Computed values

Compound	Space group	Theory	E_f [eV atom⁻¹]
TaNb2HfC4	P3m1	r²SCAN	-0.33